Simulation summary

Task: estimate the DD-RSH-CAM with spin-orbit coupling result for cubic ordered Cs0.5K0.5I (Fm-3m).
Answer: calculated bandgap difference (lowest direct − fundamental, DD-RSH-CAM) 0.00 eV

Q: What does DD-RSH-CAM with spin-orbit coupling give for KI (Cmcm)?
A: The calculated bandgap difference (lowest direct − fundamental, DD-RSH-CAM) is 0.00 eV.

Q: What does DD-RSH-CAM with spin-orbit coupling give for orthorhombic zinc beryllium sulfide ZnBe2S3 (Imm2)?
A: The calculated bandgap difference (lowest direct − fundamental, DD-RSH-CAM) is 0.15 eV.

Q: What does DD-RSH-CAM with spin-orbit coupling give for tetragonal lithium zinc chloride Li2ZnCl4 (I-42m)?
A: The calculated bandgap difference (lowest direct − fundamental, DD-RSH-CAM) is 0.00 eV.